Simulation summary

According to r²SCAN+rVV10, tetragonal InBi(001)/hexagonal Ti2AlC(0001) has a work of separation of 2.74 J/m², a closest atomic contact across the interface of 2.83 Å and a Φ(film) − Φ(substrate) of -0.28 eV.